rVV10 predicts that SnGe2Si3C6 (space group P-62m) has a ΔEf of 0.67 eV/atom.
rVV10 predicts that WMo3S8 (space group #187) (remark: doubtful: it includes the strain energy of another functional's geometry) has a ΔEf of -0.92 eV/atom.
PBE+D4 predicts that Li3Ag2 (space group #123) (remark: doubtful: it includes the strain energy of another functional's geometry) has a ΔEf of -0.11 eV/atom.
r2SCAN gives Cd4Mg3ZnTe8 (space group #119) (remark: doubtful: it includes the strain energy of another functional's geometry) a ΔEf of -0.74 eV/atom.
PW91 predicts that MgTiCu2 (space group #123) (remark: doubtful: it includes the strain energy of another functional's geometry) has a ΔEf of -0.08 eV/atom.
PBEsol predicts that CsRbSnF6 (space group #156) has a ΔEf of -2.77 eV/atom.
PBE+D3(BJ) predicts that TaSnSe4 (space group #10) has a ΔEf of -0.54 eV/atom.
TPSS predicts that Sr5SbP2O12 (space group P2/m) (remark: doubtful: it includes the strain energy of another functional's geometry) has a ΔEf of -2.39 eV/atom.
LDA gives a 2D slab of WMoS4 (space group #6) (1-layer-thick film) (remark: doubtful: it includes the strain energy of another functional's geometry) a ΔEf of -1.01 eV/atom.
vdW-DF-cx predicts that PdNb2S6 (space group #12) has a ΔEf of -1.04 eV/atom.
AM05 predicts that BaBi2Cl8 (space group #12) has a ΔEf of -1.42 eV/atom.
r2SCAN predicts that HfSiC2 (space group P3m1) (remark: doubtful) has a ΔEf of -0.21 eV/atom.
revPBE predicts that a 2D slab of NbMoS4 (space group #8) (1-layer-thick film) (remark: doubtful: it includes the strain energy of another functional's geometry) has a ΔEf of -0.90 eV/atom.
MACE-MPA-0 (machine-learned potential) predicts that Zr3RuW2Si3 (space group #38) has a ΔEf of -0.72 eV/atom.
r2SCAN predicts that NaNbO3 (space group R3c) (remark: doubtful: it includes the strain energy of another functional's geometry) has a ΔEf of -2.66 eV/atom. Experiment gives NaNbO3 (Pbcm) a formation enthalpy of -1315.9 kJ/mol (298 K).
rSCAN gives GaAl3PSb3 (space group #38) (remark: doubtful: it includes the strain energy of another functional's geometry) a ΔEf of -0.34 eV/atom.
PBEsol predicts that Cs5ClBr4 (space group #87) has a ΔEf of -1.93 eV/atom.
PBE gives LiBC5 (space group #38) a ΔEf of -0.24 eV/atom.
MS2 gives Si4GeCSn2 (space group Cm) (remark: doubtful: it includes the strain energy of another functional's geometry) a ΔEf of 0.32 eV/atom.
PW91 predicts that InAlSe3 (space group #161) (remark: doubtful: it includes the strain energy of another functional's geometry) has a ΔEf of -0.66 eV/atom.
PBE gives TaMoCN (space group #156) a ΔEf of -0.43 eV/atom.
PBEsol gives LaScO3 (space group #11) a ΔEf of -3.56 eV/atom.
vdW-DF gives In2Ga3AlSb4As2 (space group #8) (remark: doubtful: it includes the strain energy of another functional's geometry) a ΔEf of -0.14 eV/atom.
r2SCAN predicts that willemite-II Si3N4 (space group I-43d) has a ΔEf of -1.18 eV/atom. When Si3N4 (phase not stated) is measured, the formation enthalpy is -787.8 kJ/mol (298.15 K).